PET-MAD-S 1.6 (machine-learned potential) predicts that the In-Sn compound InSn3 [Fm-3m, no. 225] (remark: doubtful: the cell and its end members may not have kept one structure) has an energy of mixing from In and Sn in the Im-3m structure of -5.531 meV/atom.